Calculated properties

r²SCAN on HSE06 geometries predicts that Hg on Zr's site in monoclinic ZrO2 (P21/c) (charge -1, spin 1/2, about C1 symmetry, nucleus: Zr with 7 O at 2.06 to 2.29 Å, 2.11 Å from the atom with the most spin) (remark: this charge is never the stable one) has a quadrupole coupling eQVzz/h of ⁹¹Zr of -24.2 MHz and a net spin on the atom (in its Voronoi cell) of -0.003 electrons.